First-principles data

InAl3As4 (Pmm2) was studied in DFT-PBEsol, where its volume equals 24 Å³ per atom.

Within r2SCAN+rVV10, hexagonal MoRu3Co2 (P-6m2) is found to have a volume of 13 Å³ per atom.

trigonal SnMn2S6 (P-3m1) was studied in DFT-HSE06, where its net magnetic moment equals 0.7 μB per atom.

ScSb (P63/mmc) was studied in DFT-PBEsol, where its density of states within about 0.2 eV of the Fermi level equals 0.243 states/eV per atom, its mean Fermi velocity equals 5.046 10⁵ m/s, its Drude plasma energy (mean over directions) equals 2.715 eV, its Drude plasma energy (in the basal plane) equals 2.908 eV, its resistivity times mean free path, ρλ (mean over directions) equals 39.83 10⁻¹⁶ Ω m² and its resistivity times mean free path, ρλ (in the basal plane) equals 35.18 10⁻¹⁶ Ω m².